At the GGA-PBEsol level, Mg4Ga4PN3 (I4mm) shows a mean atomic volume of 14.4 Å³ per atom.
According to PET-OMat-S (machine-learned potential), Hg2Ge2Sb3As (C2) has a mean atomic volume of 31.3 Å³ per atom.
According to GGA-PBEsol, Mg3Zn2Te5 (I-4m2) (+2.25% strain applied along the [001] axis) has an E_strained − E_unstrained of 1.489 meV per atom and a σ_uniaxial (tensile > 0) of 0.704 GPa.
At the GGA-PBEsol level, BeHgZn2S4 (R3m) (-0.75% strain applied along the [1-100] axis) (remark: without LO-TO splitting) shows a highest optical phonon frequency at Γ of 591 cm^-1.
According to HSE, Sc2Cu3Zn (P-3m1) has a theoretical band-gap energy of 0.00 eV.
According to GGA-PBEsol, scheelite-type lutetium arsenate (with the lattice vectors of LuVO4) has an ε(0) of 13.4.
According to GGA-PBEsol, LaLuCo2Si2 (Imma) ([100] axis strained by +2.4%, remaining dimensions unchanged) has a frequency of the lowest Γ-point optical mode (negative values denote imaginary frequencies) of 90.25 cm^-1.
At the MACE-MPA-0 (machine-learned potential) level, NbAgRu (P6_3/mmc) (remark: without LO-TO splitting) shows a highest optical phonon frequency at Γ of 208 cm^-1.